Simulation summary

monoclinic HfO2(001) between Ti3AlC(001) electrodes, added Mg atom (bonded to 4 O at 1.95 to 2.04 Å; 2.9 Å into the monoclinic HfO2(001) from the electrode's outer plane) at Mg on Hf's site (2.9 Å into the monoclinic HfO2(001) from the electrode's outer plane) in a stack by r2SCAN ΔSCF (remark: atoms' shifts narrowly missed their lab check; one small model of the interface; the stack's own moments are left out; the oxide's binding energies are probably too high) → Mg 2p BE (vs. E_F, calibrated to one measured line) 50.80 eV